SiC (space group P63mc), double Shockley stacking fault (5,1) on (0001), 6H polytype, Zhdanov numbers counted towards the Si face, repeated every 45 Å by HSE06 on r²SCAN geometries => calculated reference band gap, defect-free bulk 2.913 eV